DFT results

formula, system, functional, remark, "E_pass with O2 and N2 molecules, EF at midgap of Al0.25Ga0.75N, negative means exothermic [eV]"
an N dangling bond (backed by two Si and one Al) with O in place of the N near the interface of Si3N4 on the polar faces of Al0.25Ga0.75N, "1.1 Å into the amorphous Si3N4 from interface 1, the metal face, (0001), of Al0.25Ga0.75N against Si3N4", r²SCAN, one site in one model; not checked against measurements, -3.29